compound & symmetry & system & method & remark & result \\
\hline
diamond cubic Si & Fd-3m & Sb on Si's site next to interstitial N, net spin 0 μB at charge +2 and 1 μB at charge +1 & HSE06 & such energies were too low in their lab check & vertical photoluminescence energy for electron capture at charge +2 0.86 eV; vertical photoionisation energy for electron release from charge state +1 1.13 eV; vertical optical transition energy for hole ionization at q = +2 0.28 eV \\
β-Si3N4 & P63/m & vacancy of N next to a vacancy of Si, on the N site with 3 Si neighbours at a mean 1.73 Å, net spin 1 μB at charge -2 and 0 μB at charge -3 & DD-r2SCAN & one charge is never the lowest (negative U); such values missed their lab check & vertical photoluminescence energy for electron capture at charge -2 2.95 eV; vertical photoionisation energy for electron release from charge state -3 4.78 eV; E$_{em}$ for hole capture at q = -3 (vertical, if radiative) 2.17 eV; vertical optical transition energy for hole ionization at q = -2 4.00 eV \\
monoclinic HfO$_{2}$ & - & (F$_{\mathrm{O}}$ + H$_{\mathrm{i}}$) complex, 3-fold Hf-coordinated O site, mean distance 2.08 Å, total magnetic moment 1 μB for q = -1 and 0 μB for q = -2, metastable configuration for q = -2 & HISS & one charge is never the lowest (negative U); the host also self-traps holes; such values missed their lab check & E$_{em}$ for hole capture at q = -2 (vertical, if radiative) 5.59 eV \\
4H-SiC & P6$_{3}$mc & Rh$_{\mathrm{i}}$, μ$_{tot}$(q = 0) = 1 μB, μ$_{tot}$(q = -1) = 0 μB & HSE06 & such energies were too low in their lab check & vertical photoluminescence energy for electron capture at charge 0 0.87 eV; vertical photoionisation energy for electron release from charge state -1 2.22 eV; E$_{em}$ for hole capture at q = -1 (vertical, if radiative) 0.92 eV; vertical optical transition energy for hole ionization at q = 0 2.27 eV \\
monoclinic ZrO$_{2}$ & P2$_{1}$/c & Si$_{\mathrm{Zr}}$, μ$_{tot}$(q = -1) = 1 μB, μ$_{tot}$(q = -2) = 0 μB & HSE06 & the host also self-traps holes; such energies were too low in their lab check & E$_{em}$ for hole capture at q = -2 (vertical, if radiative) 3.67 eV \\
quartz (SiO$_{2}$) & P3$_{2}$21 & As$_{\mathrm{O}}$, μ$_{tot}$(q = +3) = 0 μB, μ$_{tot}$(q = +2) = 1 μB & HSE06 & it has rearranged away from the named sites; an unsure charge correction; a lower state was found; such energies were too low in their lab check & vertical photoluminescence energy for electron capture at charge +3 4.47 eV; vertical optical transition energy for hole ionization at q = +3 3.35 eV \\
zinc-blende AlAs & - & Co$_{\mathrm{Al}}$, μ$_{tot}$(q = 0) = 2 μB, μ$_{tot}$(q = -1) = 3 μB & DD-r2SCAN & such values missed their lab check & vertical photoluminescence energy for electron capture at charge 0 1.85 eV; vertical photoionisation energy for electron release from charge state -1 2.10 eV; E$_{em}$ for hole capture at q = -1 (vertical, if radiative) 0.25 eV; vertical optical transition energy for hole ionization at q = 0 0.50 eV \\
sinoite (Si$_{2}$N$_{2}$O) & - & V$_{\mathrm{Si}}$, total magnetization (μB): 1 for q = -1, 0 for q = -2, metastable minimum for q = -2 & DD-r2SCAN & one charge is never the lowest (negative U); such values missed their lab check & vertical photoluminescence energy for electron capture at charge -1 3.32 eV; vertical photoionisation energy for electron release from charge state -2 5.73 eV; E$_{em}$ for hole capture at q = -2 (vertical, if radiative) 2.31 eV; vertical optical transition energy for hole ionization at q = -1 4.72 eV \\
wurtzite GaN & - & Rh$_{\mathrm{i}}$, total magnetization (μB): 1 for q = 0, 0 for q = -1, metastable minimum for q = 0 & DD-r2SCAN & such values missed their lab check & vertical photoluminescence energy for electron capture at charge 0 0.35 eV; vertical photoionisation energy for electron release from charge state -1 1.51 eV; E$_{em}$ for hole capture at q = -1 (vertical, if radiative) 2.18 eV; vertical optical transition energy for hole ionization at q = 0 3.34 eV \\
HfZrO$_{4}$ & Pc & W$_{\mathrm{Hf}}$, μ$_{tot}$(q = -5) = 1 μB, μ$_{tot}$(q = -6) = 0 μB & HSE06 & one charge is never the lowest (negative U); the same atoms are lower as another defect; a lower electronic state was found; an unsure charge correction; the host also self-traps holes; such energies were too low in their lab check & E$_{em}$ for hole capture at q = -6 (vertical, if radiative) 4.44 eV \\
monoclinic Ga$_{2}$O$_{3}$ & - & C$_{\mathrm{O}}$, O site with 3 Ga ligands, mean bond length 1.87 Å, net spin moment 0 μB when the charge is 0 and 1 μB when it is -1 & HSE06 & the host also self-traps holes; such energies were too low in their lab check & E$_{em}$ for hole capture at q = -1 (vertical, if radiative) 1.98 eV \\
corundum (Al$_{2}$O$_{3}$) & - & Br$_{\mathrm{O}}$, μ$_{tot}$(q = +5) = 0 μB, μ$_{tot}$(q = +4) = 1 μB & HISS & it has rearranged away from the named sites; one charge is never the lowest (negative U); an unsure charge correction; such values missed their lab check & vertical photoluminescence energy for electron capture at charge +5 5.29 eV; vertical optical transition energy for hole ionization at q = +5 4.15 eV \\
zinc-blende GaAs & F$\bar{4}$3m & Ir$_{\mathrm{i}}$, μ$_{tot}$(q = 0) = 1 μB, μ$_{tot}$(q = -1) = 0 μB & HISS & such values missed their lab check & vertical photoluminescence energy for electron capture at charge 0 0.10 eV; vertical photoionisation energy for electron release from charge state -1 0.62 eV; E$_{em}$ for hole capture at q = -1 (vertical, if radiative) 1.10 eV; vertical optical transition energy for hole ionization at q = 0 1.62 eV \\
InGaZnO4 & P2/m & Se on O's site, with its cations ordered, on the O site with 1 Ga + 3 In neighbours at a mean 2.15 Å, net spin 1 μB at charge +1 and 0 μB at charge 0, in a metastable form at charge +1 & HSE06 & one charge is never the lowest (negative U); such energies were too low in their lab check & vertical photoluminescence energy for electron capture at charge +1 1.22 eV; vertical photoionisation energy for electron release from charge state 0 2.91 eV; E$_{em}$ for hole capture at q = 0 (vertical, if radiative) 0.11 eV; vertical optical transition energy for hole ionization at q = +1 1.80 eV \\